According to PBEsol on HSE06 geometries, the Ba-H pair (Ba_Hf–H_i) in baddeleyite-type HfO2 (charge 0, spin 1/2, about C1 symmetry, nucleus: Ba with 8 O at 2.39 to 3.22 Å and 1 H at 2.95 Å, part of the defect, 4.43 Å from the atom with the most spin) (remark: this charge is never the stable one; the isotropic part lacks core polarization) has an isotropic ¹³⁷Ba hyperfine coupling a of 78.2 MHz and an axial ¹³⁷Ba hyperfine coupling b (A∥ = a + 2b) of 32.6 MHz.